Computed values

orthorhombic La3ScBiSb3 (space group Amm2) / GAM / DOS within ~0.2 eV of E_F 0.195 states/eV per atom
tetragonal Mn4CuAl5 (space group P4/mmm) / PBEsol+SOC / DOS within ~0.2 eV of E_F 0.495 states/eV per atom / max. atomic spin moment m_s 2.236 μ_B / largest single-atom μ_orb (magnitude) 0.033 μ_B
hexagonal Hf6SnBi2 (space group P-62m) / AM05 / DOS within ~0.2 eV of E_F 0.422 states/eV per atom
trigonal TaWMo2C4 (space group P3m1), -1% isotropic strain within the (0001) plane / LDA / DOS within ~0.2 eV of E_F 0.345 states/eV per atom
TiSnTeS3, 2D slab, fixed ZrSnTeS3 cell / r2SCAN / DOS within ~0.2 eV of E_F 0.203 states/eV per atom
W5Al2C3 (space group R-3m), -1.5% biaxial strain in the (11-20) plane / PBEsol / DOS within ~0.2 eV of E_F 0.606 states/eV per atom / energy relative to the unstrained structure 8.839 meV atom⁻¹ / mean in-plane stress σ_∥ (positive = tensile) -6.908 GPa
rhombohedral Hg3Be2Se3Te2 (space group R3m), pressurized to 4 GPa / MS-PBEl / DOS within ~0.2 eV of E_F 0.366 states/eV per atom
Si2SnGe (space group C2/m) / r2SCAN (remark: doubtful: a label or description may not fit the structure that was computed) / DOS within ~0.2 eV of E_F 0.453 states/eV per atom
tetragonal La2Ni4ZnGa3 (space group P-4m2), under uniaxial strain of +2.4% in the [110] direction / LDA / DOS within ~0.2 eV of E_F 0.771 states/eV per atom
tetragonal Pt4Ni5 (space group I4/mmm), +1.6% (001) biaxial strain, out-of-plane dimension fixed / PBEsol / DOS within ~0.2 eV of E_F 1.688 states/eV per atom / spin polarization P close to the Fermi level -56.12 % / max. atomic spin moment m_s 0.782 μ_B / mean in-plane stress σ_∥ (positive = tensile) 7.726 GPa
orthorhombic Ti5Pb (space group Cmmm), -0.5% isotropic strain within the (001) plane / PBEsol / DOS within ~0.2 eV of E_F 1.278 states/eV per atom / energy relative to the unstrained structure 0.431 meV atom⁻¹ / mean in-plane stress σ_∥ (positive = tensile) -0.533 GPa
Au4NiGa (space group Cmmm) / r²SCAN+rVV10 / DOS within ~0.2 eV of E_F 0.377 states/eV per atom